Simulation summary

(100) cubic BHf₄N₃ surface (#221), Hf₂BN termination above Hf₂N₂; r²SCAN; work function: 3.50 eV
(001) tetragonal B₂CoFeY surface (#119), Y termination above B; r²SCAN; work function: 3.57 eV
ZrNb2C3 (Immm), (001) surface, ending in half a plane of ZrC over NbC; r²SCAN; work function: 2.66 eV
(100) body-centered cubic Nb surface, Nb termination above Nb; r²SCAN; work function: 3.53 eV; vs observed: work function = 4.02 eV (single crystal, (100) face)
(010) orthorhombic Ge₅Ti₆ surface (#72), Ti termination above Ge; r²SCAN; work function: 3.92 eV
(100) tetragonal HgPd₅Se surface (#123), Pd₃Se termination above Pd₂Hg; r²SCAN; work function: 4.87 eV
LaAg8Al4 (I4/mmm), (110) surface, ending in 2 Ag over 2 Ag and LaAl2; r²SCAN; work function: 4.30 eV
(100) orthorhombic Ba₂Cu₃DyO₇ surface (#47), Ba₂DyO₂ termination above Cu₃O₅; r²SCAN; work function: 1.46 eV
(001) orthorhombic Al₂Ca₃Zn₉ surface (#71), Ca termination above 2 Zn; r²SCAN; work function: 3.21 eV
(001) monoclinic B₅Y₂ surface (#14), half a layer of Y termination above B; r²SCAN; work function: 3.04 eV
(0001) hexagonal FeGa₃Ge₂Y₃ surface (#189), Y₃Fe termination above Ga₃Ge₂; r²SCAN; work function: 3.63 eV
(001) tetragonal AlRh₂Ti surface (#139), 2 Rh termination above TiAl; r²SCAN; work function: 4.65 eV